Zn<sub>2</sub>SSe (I-42d) by PET-OMat-S (machine-learned potential) -> lowest zone-center optical phonon frequency (negative if imaginary) 76.58 1/cm
TiMoPt6 (P4/mmm) by vdW-DF-cx (remark: doubtful: it includes the strain energy of another functional's geometry) -> formation energy per atom -0.48 eV atom⁻¹
SrAg<sub>2</sub>Al<sub>3</sub> (P6/mmm) by DFT (PBEsol) -> cell volume per atom 19.8 Å³ per atom
CdIn<sub>2</sub>GeO<sub>6</sub> (R-3) by B1WC -> theoretical min. direct gap 2.389 eV